Within GGA-PBEsol, Sc2RhZn (Fm-3m) is found to have a C44 of 46.62 GPa, a ν_H of 0.345, a longitudinal sound velocity v_l (polycrystalline) of 5.171 km/s, a polycrystalline transverse sound velocity of 2.513 km/s and a Debye temperature from elastic constants of 326.8 K.
HfSn2S6 (R-3) was studied in PET-OMat-S+D3(BJ) (machine-learned potential), where its C44 equals 12.00 GPa and its ν_H equals 0.259.
Within PET-OMat-S (machine-learned potential), BaSrZnGa (R3m) is found to have a C44 of 1.43 GPa and a ν_H of 0.401.
Within MACE-MPA-0+D3(BJ) (machine-learned potential), AcZn2VN4 (I-42m) is found to have a C44 of 57.95 GPa, a ν_H of 0.326, a longitudinal sound velocity v_l (polycrystalline) of 5.377 km/s, a polycrystalline transverse sound velocity of 2.732 km/s and a Debye temperature from elastic constants of 388.5 K.
Within PET-OMAD-S (machine-learned potential), Mo2RuNi (P4/mmm) is found to have a C44 of 149.9 GPa, a ν_H of 0.297, a longitudinal sound velocity v_l (polycrystalline) of 6.183 km/s, a polycrystalline transverse sound velocity of 3.320 km/s and a Debye temperature from elastic constants of 463.0 K.
Within MACE-MPA-0 (machine-learned potential), SrZrSeO6 (P312) is found to have a C44 of 30.98 GPa, a ν_H of 0.308, a longitudinal sound velocity v_l (polycrystalline) of 5.504 km/s, a polycrystalline transverse sound velocity of 2.898 km/s and a Debye temperature from elastic constants of 395.0 K.
Within GGA-PBEsol, VRe (Pm-3m) is found to have a C44 of 135.8 GPa, a ν_H of 0.290, a longitudinal sound velocity v_l (polycrystalline) of 5.922 km/s, a polycrystalline transverse sound velocity of 3.219 km/s and a Debye temperature from elastic constants of 448.3 K.
Within PET-MAD-S 1.6 (machine-learned potential), LaCuAl6 (P4/mmm) is found to have a C44 of 50.19 GPa, a ν_H of 0.253, a longitudinal sound velocity v_l (polycrystalline) of 6.028 km/s, a polycrystalline transverse sound velocity of 3.466 km/s and a Debye temperature from elastic constants of 429.0 K.
Within GGA-PBEsol, Cd2Hg2SeTe3 (R3m) is found to have a C44 of 12.39 GPa, a ν_H of 0.355, a longitudinal sound velocity v_l (polycrystalline) of 3.007 km/s, a polycrystalline transverse sound velocity of 1.427 km/s and a Debye temperature from elastic constants of 149.3 K.
Ga6AlP5As2 (R3m) was studied in PET-OMat-S (machine-learned potential), where its C44 equals 40.73 GPa, its ν_H equals 0.236, its calculated Vickers hardness (empirical relation) equals 6.920 GPa, its longitudinal sound velocity v_l (polycrystalline) equals 5.681 km/s, its polycrystalline transverse sound velocity equals 3.340 km/s and its Debye temperature from elastic constants equals 395.4 K.
Within r²SCAN, FeAlH6 (R-3) is found to have a C44 of 39.41 GPa, a largest atomic spin magnetic moment of 0.906 μ_B, a ν_H of 0.131, a longitudinal sound velocity v_l (polycrystalline) of 6.219 km/s, a polycrystalline transverse sound velocity of 4.053 km/s and a Debye temperature from elastic constants of 683.7 K.
Within GGA-PBEsol, BaBe2PAs (I4mm) is found to have a C44 of 44.00 GPa, a ν_H of 0.229, a longitudinal sound velocity v_l (polycrystalline) of 5.210 km/s, a polycrystalline transverse sound velocity of 3.090 km/s and a Debye temperature from elastic constants of 386.5 K.